{"compound": "free-standing (100) slab of monoclinic (P21/c) Hf0.5Zr0.5O2 with 6 cation layers", "system": "Hf and Zr on alternate atomic planes, top and bottom surfaces each with 1 × (2 Cl in place of one O) per 27 Å² cell", "method": "HSE06 on r²SCAN+rVV10 geometries", "remark": "not checked against measurements", "E_surf (mean of both faces, relative to the crystal and free HCl and H2O at 0 K) [J/m²]": 0.99, "E_form referenced to monoclinic P21/c bulk and free molecular HCl and H2O at 0 K [meV per cation]": 282.8, "oxygen-to-chlorine substitution energy of the bare film per O replaced by 2 Cl (reactant HCl, byproduct H2O, negative if favorable) [eV]": -1.240, "absolute vacuum-level difference between the two surfaces [eV]": 0.00, "ionization potential change ΔI compared with the bare slab (bulk valence band top to vacuum level, both faces averaged) [eV]": 1.21}
{"compound": "a free-standing (011) film of 4 cation layers cut from polar orthorhombic (Pca21) ZrO2", "system": "polar axis c, with 3 H2O taken up on each face and 1 × (H⁺ taken off on the positive face and H⁺ added on the negative face) per 38 Å² cell", "method": "PBEsol on r²SCAN+rVV10 geometries", "remark": "not checked against measurements", "E_surf (mean of both faces, relative to the crystal and free H2O at 0 K) [J/m²]": -0.25, "relative energy (references: bulk monoclinic P21/c and free H2O, 0 K) [meV per cation]": -95.2, "relative energy of the parent bulk polymorph, referenced to bulk monoclinic P21/c [meV per cation]": 52.3}
{"compound": "a free-standing (110) film of 4 cation layers cut from monoclinic (P21/c) HfO2", "system": "bare", "method": "r²SCAN+rVV10", "remark": "not checked against measurements", "E_surf (mean of both faces) [J/m²]": 1.82, "ΔE_tot w.r.t. the bulk P21/c phase [meV per cation]": 1077.0, "absolute vacuum-level difference between the two surfaces [eV]": 0.00}
{"compound": "a free-standing (001) film of 4 cation layers cut from anatase (I41/amd) TiO2", "system": "bare", "method": "r²SCAN on r²SCAN+rVV10 geometries", "remark": "not checked against measurements", "E_surf (mean of both faces) [J/m²]": 1.18, "absolute vacuum-level difference between the two surfaces [eV]": 0.00}
{"compound": "Mo3Al", "space_group": "Pm-3n", "system": "(110) slab, outer planes as cut: Mo2/Al2/Mo2/Mo2 at depths of 0.0/0.9/1.8/2.6 Å", "method": "rev-vdW-DF2", "remark": "not checked against measurements", "E_surf (at mid-range chemical potentials) [J/m²]": 2.91, "E_surf (Al-poor limit) [J/m²]": 2.96, "E_surf (Al-rich limit) [J/m²]": 2.87}
{"compound": "unsupported (001) thin film of β-phase (C2/m) Ga2O3 with a thickness of 6 cation layers", "system": "bare slab, lateral cell dimensions optimized, areas based on the original cut, indices in the 12.2 × 3.0 × 5.8 Å basis", "method": "r²SCAN on r²SCAN+rVV10 geometries", "remark": "not checked against measurements", "E_surf (mean of both faces) [J/m²]": 1.60, "energy relative to the bulk β (C2/m) phase [meV per cation]": 310.4, "absolute vacuum-level difference between the two surfaces [eV]": 0.00}
{"compound": "free-standing (110) film of 11 cation layers cut from zinc blende (F-43m) ZnO", "system": "indexed with a = 4.5 Å, b = 4.5 Å, c = 4.5 Å, no adsorbates", "method": "LDA on r²SCAN+rVV10 geometries", "remark": "not checked against measurements", "E_surf (mean of both faces) [J/m²]": 1.19, "total energy with respect to the bulk wurtzite structure (space group P63mc) [meV per cation]": 211.3, "energy of the crystal that it was cut from relative to the bulk wurtzite (P63mc) phase [meV per cation]": 13.2, "absolute vacuum-level difference between the two surfaces [eV]": 0.00}
{"compound": "freestanding (110)-oriented film of rocksalt MgO (Fm-3m, 10 cation layers thick)", "system": "-2% equibiaxial strain, adsorbate-free", "method": "HSE06 on r²SCAN+rVV10 geometries", "remark": "not checked against measurements", "E_surf (mean of both faces, relative to the equally strained crystal) [J/m²]": 2.45, "energy relative to the bulk rock salt (Fm-3m) phase without strain [meV per cation]": 388.9, "energy of the equally strained crystal that it was cut from relative to the bulk rock salt (Fm-3m) phase without strain [meV per cation]": 25.3, "absolute vacuum-level difference between the two surfaces [eV]": 0.00}
{"compound": "RhSi", "space_group": "Pnma", "system": "(101) surface, outer planes as cut: Si/Si/Si/Rh2 at depths of 0.0/1.1/1.6/1.8 Å, axes: 5.6 × 3.1 × 6.4 Å", "method": "r²SCAN+rVV10//rev-vdW-DF2", "remark": "not checked against measurements", "E_surf (at mid-range chemical potentials) [J/m²]": 2.65}
{"compound": "nickel monoaluminide", "space_group": "Pm-3m", "system": "(430) slab, unreconstructed stepped surface with (110) terraces, edge termination favoured by PBEsol at midpoint chemical potentials, minimum coordination number 8 (on Al), Al-enriched by 0.5 atoms per period vs. bulk and terraces", "method": "RPBE on rescaled PBEsol geometries", "remark": "not checked against measurements", "E_surf (chemical potentials midway between the pure elements' limits) [J/m²]": 1.54}